DFT results

Ca2LaIrO6 [P21/c]
functional: r²SCAN
Ir–O nearest-neighbor distance: 1.94 Å
La–O nearest-neighbor distance: 2.30 Å
Ca–O nearest-neighbor distance: 2.31 Å

Na2Zn3ScF12 [R-3m]
functional: r²SCAN
formation enthalpy: -2.86 eV/atom

Y10Al4Ge11 [C2/m]
functional: r²SCAN
resistivity–mean free path product along the worst axis: 36.1 ×10⁻¹⁶ Ω m²

ThWB4 [Cmmm]
functional: r²SCAN
shortest B–B bond length: 1.74 Å
W–B nearest-neighbor distance: 2.41 Å
Th–B nearest-neighbor distance: 2.78 Å

EuAu2AlSi [P4/nmm]
functional: r²SCAN
total magnetic moment per atom: 0.00 μ_B/atom

TiV6W [Amm2]
functional: r²SCAN
C11: 229 GPa
C12: 132 GPa
C13: 114 GPa
C22: 222 GPa
C23: 116 GPa
C33: 241 GPa

BaZnIn2Sn [I4mm]
functional: r²SCAN
abs. cross section per particle volume (small sphere in water, 400–700 nm): 11 μm²/μm³
abs. cross section per particle volume (small sphere in water, 700–1350 nm): 4.8 μm²/μm³

CaOsBr6 [C2/m]
functional: r2SCAN+rVV10
formation enthalpy: -0.93 eV/atom

TiPd5Pt6 [Immm]
functional: r²SCAN
unscreened intraband plasma energy: 4.15 eV
minimum unscreened plasma energy over polarizations: 3.98 eV
quasi-static Q_LSPR (−ε_1/ε_2) at 633 nm: 0.61
percentage of solar radiation absorbed by an opaque slab: 26 %
visible light transmission (VLT) through a 10 nm film: 15 %
hyperbolic bandwidth: 0.00 eV

Ca3Ag2Zn [Cmmm]
functional: r²SCAN
abs. cross section per particle volume (small sphere in water, 400–700 nm): 42 μm²/μm³
abs. cross section per particle volume (small sphere in water, 700–1350 nm): 6.0 μm²/μm³

MgAl2O4 [R3m]
functional: r²SCAN
formation energy relative to the convex hull: 48 meV per atom
cohesive energy E_c: 6.10 eV/atom
ρ: 3.60 g/cc
measured: MgAl2O4 (Fd-3m): cohesive energy = 6.101 eV per atom; MgAl2O4 (spinel, Fd-3m): density = 3.6 g/cm³ (298 K)

Sc3Mg3Pd2Au [P-62m]
functional: r²SCAN
average Bader volume per Sc atom: 12.9 Å3
average Bader volume per Mg atom: 6.9 Å3
average Bader volume per Pd atom: 37.3 Å3
average Bader volume per Au atom: 41.8 Å3

V4CrCo [P4/mmm]
functional: r²SCAN
C11: 308 GPa
C12: 114 GPa
C13: 107 GPa
C33: 251 GPa
C44: 63.6 GPa
C66: 50.2 GPa

Ba3In4Bi2 [C2/m]
functional: r2SCAN+rVV10
principal component of the electric field gradient at the bismuth site: -67.4 ×10²¹ V/m²
EFG asymmetry parameter η at the Bi site: 0.16
magnitude of e²qQ/h at the Bi site: 688 MHz
highest nuclear quadrupole resonance frequency of bismuth: 114 MHz

bromide of Millon's base (Hg2NBr)
functional: r2SCAN+rVV10
mean atomic volume: 26.8 Å^3/atom

Hf3PdC [Cmcm]
functional: r²SCAN
interband part of Im ε(ω) at a photon energy of 0.5 eV: 64
interband part of Im ε(ω) at a photon energy of 0.75 eV: 46
interband part of Im ε(ω) at a photon energy of 1 eV: 33
interband part of Im ε(ω) at a photon energy of 1.25 eV: 32
interband part of Im ε(ω) at a photon energy of 1.5 eV: 27
interband part of Im ε(ω) at a photon energy of 2 eV: 18